First-principles data

Within HSE06 with spin–orbit coupling, conduction electrons in monoclinic LaAsO3 in P21/m is found to have a Seebeck coefficient at 300 K (doping 1e+18 per cm³) of -543 μV/K, a Seebeck coefficient at 300 K (doping 1e+19 per cm³) of -347 μV/K, a Seebeck coefficient at 300 K (doping 1e+20 per cm³) of -166 μV/K and a Seebeck coefficient at 300 K (doping 1e+21 per cm³) of -55 μV/K.